Calculated properties

cubic intermetallic CaYPt2 (Fm-3m)
functional: HSEsol
D(E) averaged from about 0.4 eV below to about 0.4 eV above E_F: 0.362 states/eV per atom

Zr4AsN2S (P-6m2), neutral Zr vacancy (site 1 of 2), 32-atom cell
functional: r²SCAN+SOC
D(E) averaged from about 0.4 eV below to about 0.4 eV above E_F: 0.273 states/eV per atom

cubic intermetallic Y2CoZn (Fm-3m), Ni_Co, 1-in-8 replacement
functional: DFT (PBEsol)
D(E) averaged from about 0.4 eV below to about 0.4 eV above E_F: 0.721 states/eV per atom

SrZn2 (P63/mmc), Mg substituting for Zn (6-fold site), 1 in 24
functional: DFT (PBEsol)
D(E) averaged from about 0.4 eV below to about 0.4 eV above E_F: 0.541 states/eV per atom

UAsSb (P4/nmm), Si substituting for As, 1 in 8
functional: DFT (PBEsol)
D(E) averaged from about 0.4 eV below to about 0.4 eV above E_F: 1.943 states/eV per atom
near-E_F spin polarization: 3.43 %
M_tot per cell: 0.734 Bohr magnetons
maximum local spin moment: 1.612 Bohr magnetons

triclinic As1 Bi11 Pd12 Sb4 (P1)
functional: DFT (r2SCAN)
D(E) averaged from about 0.4 eV below to about 0.4 eV above E_F: 0.451 states/eV per atom

tetragonal intermetallic Sr2Au3AgGa4 (P-4m2)
functional: vdW-DF-C09
D(E) averaged from about 0.4 eV below to about 0.4 eV above E_F: 0.457 states/eV per atom

hexagonal intermetallic FePtNi6 (P-6m2)
functional: DFT (r2SCAN)
D(E) averaged from about 0.4 eV below to about 0.4 eV above E_F: 1.021 states/eV per atom
near-E_F spin polarization: -69.92 %
maximum local spin moment: 3.192 Bohr magnetons

tetragonal zirconium copper silicide ZrCuSi2 (P4/nmm), Au_Cu, 1-in-8 replacement
functional: DFT (r2SCAN)
D(E) averaged from about 0.4 eV below to about 0.4 eV above E_F: 0.348 states/eV per atom

trigonal intermetallic Sr2Ag3In6 (P31m), V_In (q = 0) (10-fold site), 33-atom host supercell
functional: hybrid DFT (HSE06)
D(E) averaged from about 0.4 eV below to about 0.4 eV above E_F: 0.387 states/eV per atom

Fe2CoPd9 (P4/mmm)
functional: DFT (PBEsol)
D(E) averaged from about 0.4 eV below to about 0.4 eV above E_F: 1.141 states/eV per atom
near-E_F spin polarization: -53.80 %
maximum local spin moment: 3.288 Bohr magnetons

cubic Ag3 As1 O4 (P-43n)
functional: BEEF-vdW
D(E) averaged from about 0.4 eV below to about 0.4 eV above E_F: 0.286 states/eV per atom

hexagonal C2 Mo1 Si1 Ti2 (P-6m2), Ti_i (q = 0), 48-atom host supercell
functional: DFT (r2SCAN)
D(E) averaged from about 0.4 eV below to about 0.4 eV above E_F: 0.377 states/eV per atom

triclinic hafnium niobium tungsten carbide HfNb4WC4 (P-1)
functional: DFT (PBEsol)
D(E) averaged from about 0.4 eV below to about 0.4 eV above E_F: 0.420 states/eV per atom

monoclinic iridium nickel indium boride IrNi2InB (P2/m), P_B, 1-in-6 replacement
functional: hybrid DFT (HSE06)
D(E) averaged from about 0.4 eV below to about 0.4 eV above E_F: 0.287 states/eV per atom

hexagonal intermetallic MoFeGa (P-62m)
functional: DFT (r2SCAN)
remark: doubtful: the average over energy may be far from the value at the Fermi level itself, and can even change the other way
D(E) averaged from about 0.4 eV below to about 0.4 eV above E_F: 0.524 states/eV per atom

tetragonal intermetallic Ba2Pd3AuSn4 (P-4m2)
functional: HISS
D(E) averaged from about 0.4 eV below to about 0.4 eV above E_F: 0.418 states/eV per atom

cubic chromium silicide Cr3Si (Pm-3n), Ge_Cr, 1-in-24 replacement
functional: vdW-DF-cx
D(E) averaged from about 0.4 eV below to about 0.4 eV above E_F: 0.739 states/eV per atom

tetragonal iridium silicide Ir3Si (I4/mcm), Ge_Si, Ge doping level: 25%
functional: LDA (VWN)
D(E) averaged from about 0.4 eV below to about 0.4 eV above E_F: 0.619 states/eV per atom

double perovskite Ba2TmNbO6, Cs_Ba, 1-in-8 replacement
functional: DFT (r2SCAN)
remark: doubtful: the cells may be in different spin or electronic states, so their differences needn't come from the stated change
D(E) averaged from about 0.4 eV below to about 0.4 eV above E_F: 0.297 states/eV per atom

simple cubic Po
functional: MS-B86bl
D(E) averaged from about 0.4 eV below to about 0.4 eV above E_F: 0.574 states/eV per atom

6R-TaSe2 (R3m), Mg substituting for Ta (site 1 of 2), 1 in 8
functional: r²SCAN+D3(BJ)
remark: doubtful: the cells may differ in a second way, such as a distortion that only some of them made, so their differences needn't come from the stated change
D(E) averaged from about 0.4 eV below to about 0.4 eV above E_F: 0.413 states/eV per atom

monoclinic tantalum titanium aluminum carbide Ta11TiAl3C9 (Cm), distant dopant pair
functional: DFT (PBEsol)
D(E) averaged from about 0.4 eV below to about 0.4 eV above E_F: 0.275 states/eV per atom

CuMn2Sn2 (Pmma)
functional: optB86b-vdW
D(E) averaged from about 0.4 eV below to about 0.4 eV above E_F: 0.681 states/eV per atom
near-E_F spin polarization: -19.63 %
maximum local spin moment: 2.780 Bohr magnetons

tetragonal strontium palladium aluminum silicide Sr2Pd3AlSi4 (P-4m2)
functional: r²SCAN+SOC
D(E) averaged from about 0.4 eV below to about 0.4 eV above E_F: 0.352 states/eV per atom

monoclinic barium gallium silicide Ba3Ga2Si2 (C2/m), In_Si, 1-in-10 replacement
functional: DFT (r2SCAN)
D(E) averaged from about 0.4 eV below to about 0.4 eV above E_F: 0.432 states/eV per atom

Ni9Ga2As (P4/mmm), neutral Ga vacancy, 48-atom cell
functional: DFT (r2SCAN)
D(E) averaged from about 0.4 eV below to about 0.4 eV above E_F: 0.668 states/eV per atom
near-E_F spin polarization: -36.40 %
M_tot per cell: 9.155 Bohr magnetons
maximum local spin moment: 0.498 Bohr magnetons

rhombohedral vanadium telluride V2Te3 (R-3c)
functional: r²SCAN+D3(BJ)-ATM
D(E) averaged from about 0.4 eV below to about 0.4 eV above E_F: 0.726 states/eV per atom
maximum local spin moment: 2.165 Bohr magnetons

rhombohedral B1 Ba2 Pt6 Sb1 (R-3m), V_Pt (q = 0), 30-atom host supercell
functional: DFT (r2SCAN)
D(E) averaged from about 0.4 eV below to about 0.4 eV above E_F: 0.413 states/eV per atom

Ba4Ag2Ga (R-3m), neutral Ba vacancy (13-fold site), 28-atom cell
functional: DFT (PBEsol)
D(E) averaged from about 0.4 eV below to about 0.4 eV above E_F: 0.845 states/eV per atom

Sn3Ge7Si2 (C2)
functional: hybrid DFT (HSE06)
D(E) averaged from about 0.4 eV below to about 0.4 eV above E_F: 0.020 states/eV per atom

trigonal Ge4 Si1 Sn7 (P3m1), Ge_i (q = 0), 36-atom host supercell
functional: optB88-vdW
D(E) averaged from about 0.4 eV below to about 0.4 eV above E_F: 0.262 states/eV per atom